First-principles data

[r2SCAN+D3(BJ)] β-gallium(II) sulfide, +2.25% shear, axes [11-20] and [1-100]: harmonic mean of the directional hole effective masses = 0.478 m0, strain energy = 1.514 meV/atom, shear stress component = 1.012 GPa
[DFT (r2SCAN)] GaAl4N5 (space group Imm2, #44) (remark: doubtful): harmonic mean of the directional hole effective masses = 0.894 m0
[DFT (LDA)] PbZrP2O8 (space group C2/m, #12) (remark: doubtful): harmonic mean of the directional hole effective masses = 2.977 m0
[DFT (r2SCAN)] ZrTi2Pt3Si3 (space group P3m1, #156): harmonic mean of the directional hole effective masses = 0.625 m0